Simulation summary

## NbSiC2 (space group P3m1), -1% biaxial strain in the (0001) plane
WC results
density of states within about 0.2 eV of the Fermi level: 0.414 states/eV per atom

## ordered Ta0.2Nb0.8N (space group P-6m2), [11-20] axis strained by +2%, remaining dimensions unchanged
r²SCAN results
remark: doubtful
density of states within about 0.2 eV of the Fermi level: 0.064 states/eV per atom

## zirconium (Zr) (space group Fm-3m)
PBEsol results
density of states within about 0.2 eV of the Fermi level: 1.422 states/eV per atom
energy relative to the bcc structure: -30.74 meV/atom

## Co2OS (space group P-6m2)
BLYP results
remark: doubtful
density of states within about 0.2 eV of the Fermi level: 0.812 states/eV per atom

## MoNbCo6 (space group P4/mmm)
LDA results
density of states within about 0.2 eV of the Fermi level: 0.963 states/eV per atom

## TaNbCN (space group P3m1)
r²SCAN results
density of states within about 0.2 eV of the Fermi level: 0.508 states/eV per atom
mean Fermi velocity: 3.778 10⁵ m/s

## L12 Fe3Pd (space group Pm-3m)
r²SCAN results
density of states within about 0.2 eV of the Fermi level: 0.972 states/eV per atom
mean Fermi velocity: 3.121 10⁵ m/s
spin polarisation near the Fermi level: -75.45 %
largest spin moment on one atom: 3.035 μB

## ordered Mg0.5Cd0.5Ag (space group Fm-3m)
PBEsol results
density of states within about 0.2 eV of the Fermi level: 0.262 states/eV per atom
mean Fermi velocity: 13.76 10⁵ m/s

## CdMnO2 (space group R-3m), +1.5% (0001) biaxial strain
revPBE results
remark: not the ground state; doubtful
density of states within about 0.2 eV of the Fermi level: 0.139 states/eV per atom
spin polarisation near the Fermi level: 85.12 %

## PtCu3Sn4 (space group P2/m), -2% (010) biaxial strain
vdW-DF-cx results
remark: doubtful
density of states within about 0.2 eV of the Fermi level: 0.345 states/eV per atom

## ZrTi2PtSi4 (space group Pm)
PBEsol results
density of states within about 0.2 eV of the Fermi level: 0.579 states/eV per atom

## V6BiSb (space group P-6m2), +2% biaxial strain in the (11-20) plane
PBE results
density of states within about 0.2 eV of the Fermi level: 0.829 states/eV per atom
energy relative to the unstrained cell: 7.771 meV/atom
mean in-plane stress, positive in tension: 4.511 GPa

## copper(I) gallium oxide (CuGaO2) (space group P3m1)
LDA+U results
density of states within about 0.2 eV of the Fermi level: 0.289 states/eV per atom
mean Fermi velocity: 1.564 10⁵ m/s
spin polarisation near the Fermi level: -38.29 %
largest spin moment on one atom: 0.108 μB

## AuBiO2 (space group P4mm)
r²SCAN results
remark: doubtful
density of states within about 0.2 eV of the Fermi level: 0.053 states/eV per atom

## Al3N2As (space group P3m1)
PBE results
density of states within about 0.2 eV of the Fermi level: 0.178 states/eV per atom
Drude plasma energy (mean over directions): 4.113 eV
Drude plasma energy (in the basal plane): 4.408 eV
resistivity times mean free path, ρλ (mean over directions): 20.75 10⁻¹⁶ Ω m²
resistivity times mean free path, ρλ (in the basal plane): 18.54 10⁻¹⁶ Ω m²

## TaMoCSi (space group R3m), +0.8% biaxial strain in the (0001) plane
r²SCAN results
density of states within about 0.2 eV of the Fermi level: 0.774 states/eV per atom
mean Fermi velocity: 3.825 10⁵ m/s
energy relative to the unstrained cell: 0.888 meV/atom
mean in-plane stress, positive in tension: 1.380 GPa

## carborundum (SiC) (space group P63/mmc)
PBE+D3 results
density of states within about 0.2 eV of the Fermi level: 0.117 states/eV per atom
energy relative to the P63mc structure: 788.5 meV/atom

## beryllium silicon nitride (BeSiN2) (space group P-6m2)
optB88-vdW results
density of states within about 0.2 eV of the Fermi level: 0.115 states/eV per atom

## NaTi2CAs (space group P4mm)
RPBE results
remark: doubtful
density of states within about 0.2 eV of the Fermi level: 0.440 states/eV per atom

## Al (space group Fm-3m), +2% uniaxial strain along [111], other dimensions held
revPBE results
density of states within about 0.2 eV of the Fermi level: 0.392 states/eV per atom
mean Fermi velocity: 15.25 10⁵ m/s

## RhCo2Ni (space group Pmm2)
r²SCAN+rVV10 results
density of states within about 0.2 eV of the Fermi level: 0.751 states/eV per atom
mean Fermi velocity: 3.270 10⁵ m/s
spin polarisation near the Fermi level: -57.82 %
largest spin moment on one atom: 2.011 μB

## InCuH2O2 (space group C2), on the lattice of NaCuH2O2
PBEsol results
density of states within about 0.2 eV of the Fermi level: 0.041 states/eV per atom

## Ba2CrReO6 (space group Fm-3m)
revTPSS results
remark: doubtful
density of states within about 0.2 eV of the Fermi level: 0.289 states/eV per atom
spin polarisation near the Fermi level: -100 %
largest spin moment on one atom: 2.440 μB

## Li2AgHF2 (space group P-3m1), -2.25% (0001) biaxial strain, out-of-plane dimension fixed
PBEsol results
remark: doubtful
density of states within about 0.2 eV of the Fermi level: 0.078 states/eV per atom

## MnAg (space group R-3m), cell parameters taken from MnCu
LDA (VWN) results
density of states within about 0.2 eV of the Fermi level: 1.231 states/eV per atom
mean Fermi velocity: 3.369 10⁵ m/s
largest spin moment on one atom: 0.000 μB

## PbSiGe6 (space group Amm2), -0.8% [010] uniaxial strain
SCAN results
remark: doubtful: the k-mesh, or the interpolation on it, may be too coarse
density of states within about 0.2 eV of the Fermi level: 0.063 states/eV per atom

## BaCaNb2O6 (space group P4/mmm), cell parameters taken from SrCaNb2O6
PBE results
remark: doubtful
density of states within about 0.2 eV of the Fermi level: 0.238 states/eV per atom

## WPI (space group P-6m2)
rev-vdW-DF2 results
density of states within about 0.2 eV of the Fermi level: 0.648 states/eV per atom

## ordered Ta0.5Nb0.5W (space group P2/m)
PBEsol results
density of states within about 0.2 eV of the Fermi level: 0.685 states/eV per atom

## SrCd4La (space group F-43m)
r²SCAN results
density of states within about 0.2 eV of the Fermi level: 0.497 states/eV per atom

## SrHfZn2 (space group P4/mmm), +1% [001] uniaxial strain
PBEsol results
density of states within about 0.2 eV of the Fermi level: 0.601 states/eV per atom
energy relative to the unstrained cell: 0.091 meV/atom
uniaxial stress, positive in tension: 0.322 GPa

## Ti3NiSi4 (space group Pm)
PBEsol results
density of states within about 0.2 eV of the Fermi level: 0.484 states/eV per atom